Simulation summary

amorphous phase of InGaZnO4 (270 K/ps quench), Ga atom (with a share of the trapped electrons; neighbours O at 1.89, 1.89 and 1.95 Å; nearest metal Zn at 2.53 Å; 1.45 Å from the defect) at an O vacancy (charge 0; the missing O was bonded to 1 In, 1 Ga and 2 Zn; nearest metals Ga at 1.5 Å, Zn at 1.8 Å, In at 2.3 Å, Zn at 2.6 Å and Ga at 3.4 Å) by LAK on r²SCAN geometries (remark: such values missed their lab check; a learned potential made the glass; the structure isn't a minimum in HSE06; includes a lasting rearrangement of the glass) => quadrupole interaction constant C_Q of the ⁷¹Ga nucleus -24.6 MHz, asymmetry ηQ of the quadrupole coupling tensor 0.28